Calculated properties

PW6B95-D3(BJ)//ωB97X-D3(BJ) gives the gas-phase reaction Hf(CH3O)(MeCp)2(CH3) + HOSiH2OSiH2OH → Hf(OSiH2OSiH2OH)(CH3O)(MeCp)2 + CH4 (second reactant: a molecular model of a pair of neighbouring silanols; surface modeled: silica) (remark: not checked against measurements; a proton relay through the neighboring OH wasn't searched, and can be far lower) an activation enthalpy at 298 K relative to the separated reactants on the singlet surface of -1.4 kJ mol⁻¹.

rev-vdW-DF2//PBE0-D3(BJ) predicts that the gas-phase reaction Zr(N(CH3)2)4 → Zr(CH3NCH2)(N(CH3)2)2 + HN(CH3)2 (remark: the same calculation in ωB97M-V missed its lab check on main-group barriers; the saddle lies below the separated products) has a ΔH‡ at 298 K for one step of 130.3 kJ mol⁻¹.

PBE0-D3(BJ)//ωB97X-D3(BJ) predicts that the vapor-phase conversion of SnCl4 and SiH2I2 into SnCl3I and SiH2ClI by exchange of ligands (remark: not checked against measurements) has an activation enthalpy at 298 K relative to the separated reactants on the singlet surface of 84.6 kJ mol⁻¹.

PBE0-D3(BJ) gives the gas-phase reaction WO2Cl2 + HF → WO2FCl + HCl (remark: not checked against measurements; the barrier from the reactants' complex may be much higher) a ΔH‡ (298 K), one step, relative to separated reactants of 39.4 kJ mol⁻¹ and an activation entropy at 298 K and 1 bar for a single step, relative to separated reactants of -142 J/(mol K).

r²SCAN-D4//ωB97X-D3(BJ) predicts that the gas-phase ligand exchange WCl6 + Si2H6 → WHCl5 + SiH3SiH2Cl (remark: not checked against measurements; part of the path wasn't followed, so the barrier may be higher) has an activation enthalpy at 298 K relative to the separated reactants on the singlet surface of 98.9 kJ mol⁻¹.

RPBE//PBE0-D3(BJ) gives the gas-phase reaction Mo(N(CH3)2)4 → MoH(N(CH3)2)3 + CH3NCH2 (remark: the same calculation in ωB97M-V missed its lab check on main-group barriers; the saddle lies below the separated products; the products need a change of spin) a ΔH‡ at 298 K for one step of 99.8 kJ mol⁻¹.

ωB97M(2)//PBE0-D3(BJ) predicts that the gas-phase reaction ZnH(OEt) → ZnH(OH) + C2H4 (remark: not checked against measurements) has an enthalpy of activation, ΔH‡, at T = 298 K for one step of 254.2 kJ mol⁻¹.

PBE0-D3(BJ)//ωB97X-D3(BJ) predicts that the gas-phase abstraction Si(CH3)3(N(CH3)2) + CH3 → Si(CH3)3(N(CH2)(CH3)) + CH4 (remark: the same calculation in ωB97M-V missed its lab check on activation energies) has a doublet TS enthalpy relative to isolated reactants (T = 298 K) of 16.2 kJ mol⁻¹.

ωB97M-V//ωB97X-D3(BJ) predicts that the gas-phase reaction Ru(EtCp)2 + C6H5OH → Ru(OC6H5)(EtCp) + EtCpH (second reactant: a molecular model of a phenolic hydroxyl; surface modeled: an oxidised carbon mask, or a resist; EtCpH: 1-ethylcyclopentadiene) (remark: not checked against measurements; the saddle lies below the separated products) has an activation enthalpy at 298 K relative to the separated reactants on the singlet surface of 185.3 kJ mol⁻¹.

PBE0-D3(BJ) gives the gas-phase reaction WEt5 → WHEt4 + C2H4 (remark: not checked against measurements; the saddle lies below the separated products) an enthalpy of activation, ΔH‡, at T = 298 K for one step of 97.3 kJ mol⁻¹ and a ΔS^‡ for one step at 298 K, 1 bar of -14 J/(mol K).

PBE0-D3(BJ)//ωB97X-D3(BJ) gives the gas-phase protolysis Ir(MeCp)(chd) + CH3OH → Ir(CH3O)(chd) + MeCpH (MeCpH: 1-methylcyclopentadiene, chd: 1,3-cyclohexadiene) (remark: the same calculation in ωB97M-V missed its lab check on activation energies; the saddle lies below the separated products) an activation enthalpy at 298 K relative to the separated reactants on the singlet surface of 130.3 kJ mol⁻¹.

r²SCAN-D4//PBE0-D3(BJ) gives the gas-phase reaction Y(OtBu)3 → Y(OH)(OtBu)2 + Me2C=CH2 (remark: not checked against measurements) an enthalpy of activation, ΔH‡, at T = 298 K for one step of 252.6 kJ mol⁻¹.

ωB97M(2)//PBE0-D3(BJ) gives the gas-phase reaction SiH(NMe2)3 + H2O → Si(NMe2)3(OH) + H2 (remark: not checked against measurements; the barrier from the reactants' complex may be much higher) a ΔH‡ (298 K), one step, relative to separated reactants of 146.6 kJ mol⁻¹.

r²SCAN-D4//PBE0-D3(BJ) gives the gas-phase reaction B(vinyl)3 → BH(vinyl)2 + C2H2 (remark: not checked against measurements) an enthalpy of activation, ΔH‡, at T = 298 K for one step of 217.8 kJ mol⁻¹.

r²SCAN-D4//ωB97X-D3(BJ) gives the addition channel of the gas-phase MoO2I2 + H2 reaction leading to MoH(O)(OH)I2 (remark: not checked against measurements) an activation enthalpy at 298 K relative to the separated reactants on the singlet surface of 168.1 kJ mol⁻¹.

ωB97M-V//PBE0-D3(BJ) gives the gas-phase reaction SbH2(OEt) → SbH2(OH) + C2H4 (remark: not checked against measurements) an enthalpy of activation, ΔH‡, at T = 298 K for one step of 259.7 kJ mol⁻¹, a Δ‡G (one step, 298 K, 1 bar) of 256 kJ mol⁻¹, a Δ‡G (one step, 500 K, 1 bar) of 254 kJ mol⁻¹ and a Δ‡G (one step, 700 K, 1 bar) of 251 kJ mol⁻¹.

r²SCAN-D4//PBE0-D3(BJ) predicts that the gas-phase reaction SiMe2(NMe2)2 + NH3 → SiMe(NH2)(NMe2)2 + CH4 (remark: not checked against measurements; the barrier from the reactants' complex may be much higher) has a ΔH‡ (298 K), one step, relative to separated reactants of 205.0 kJ mol⁻¹.

ωB97M-V//PBE0-D3(BJ) gives the gas-phase reaction Cu(dmap)2 + HF → CuF(dmap) + Hdmap (dmap: 1-dimethylamino-2-propoxo) (remark: not checked against measurements; the saddle lies below the separated products; the reactants first form a complex; the barrier from the reactants' complex may be much higher) a ΔH‡ (298 K), one step, relative to separated reactants of -60.4 kJ mol⁻¹, an apparent Gibbs free energy barrier of the single step at 298 K and 1 bar, relative to infinitely separated reactants of -16 kJ mol⁻¹, an apparent Gibbs free energy barrier of the single step at 500 K and 1 bar, relative to infinitely separated reactants of 16 kJ mol⁻¹ and an apparent Gibbs free energy barrier of the single step at 700 K and 1 bar, relative to infinitely separated reactants of 47 kJ mol⁻¹.

r²SCAN-D4//ωB97X-D3(BJ) predicts that the gas-phase reaction HfCp2Cl2 + C6H5OH → Hf(OC6H5)CpCl2 + CpH (second reactant: a molecular model of a phenolic hydroxyl; surface modeled: an oxidised carbon mask, or a resist) (remark: not checked against measurements; part of the path wasn't followed, so the barrier may be higher) has an activation enthalpy at 298 K relative to the separated reactants on the singlet surface of 49.2 kJ mol⁻¹.

ωB97M-V//PBE0-D3(BJ) gives the gas-phase reaction Sc(OiPr)3 + NH3 → Sc(NH2)(OiPr)2 + iPrOH (remark: not checked against measurements; the saddle lies below the separated products; the reactants first form a complex; the barrier from the reactants' complex may be much higher) a ΔH‡ (298 K), one step, relative to separated reactants of -30.5 kJ mol⁻¹, an apparent Gibbs free energy barrier of the single step at 298 K and 1 bar, relative to infinitely separated reactants of 25 kJ mol⁻¹, an apparent Gibbs free energy barrier of the single step at 500 K and 1 bar, relative to infinitely separated reactants of 63 kJ mol⁻¹ and an apparent Gibbs free energy barrier of the single step at 700 K and 1 bar, relative to infinitely separated reactants of 101 kJ mol⁻¹.

PW6B95-D3(BJ)//ωB97X-D3(BJ) gives the gas-phase abstraction Ru(EtCp)(dmpd) + OH → Ru(cyclo[C(CH2CH2)CHCHCHCH])(dmpd) + H2O (dmpd: 2,4-dimethylpentadienyl) (remark: the same calculation in ωB97M-V missed its lab check on activation energies; the saddle lies below the separated products) a doublet TS enthalpy relative to isolated reactants (T = 298 K) of -26.5 kJ mol⁻¹.

PBE0-D3(BJ) gives the gas-phase reaction AlCl2(NEtMe) → AlHCl2 + MeN=CHMe (remark: not checked against measurements; the saddle lies below the separated products) an enthalpy of activation, ΔH‡, at T = 298 K for one step of 134.9 kJ mol⁻¹ and a ΔS^‡ for one step at 298 K, 1 bar of -11 J/(mol K).

RPBE//PBE0-D3(BJ) predicts that the gas-phase reaction AlH3 → AlH + H2 (remark: the same calculation in ωB97M-V missed its lab check on main-group barriers) has a ΔH‡ at 298 K for one step of 231.1 kJ mol⁻¹.

ωB97M-V//PBE0-D3(BJ) gives the gas-phase reaction RhCp(C2H4)2 + NH3 → Rh(NH2)(C2H4)2 + CpH (remark: not checked against measurements; the saddle lies below the separated products; the barrier from the reactants' complex may be much higher) a ΔH‡ (298 K), one step, relative to separated reactants of 165.2 kJ mol⁻¹, an apparent Gibbs free energy barrier of the single step at 298 K and 1 bar, relative to infinitely separated reactants of 213 kJ mol⁻¹, an apparent Gibbs free energy barrier of the single step at 500 K and 1 bar, relative to infinitely separated reactants of 246 kJ mol⁻¹ and an apparent Gibbs free energy barrier of the single step at 700 K and 1 bar, relative to infinitely separated reactants of 278 kJ mol⁻¹.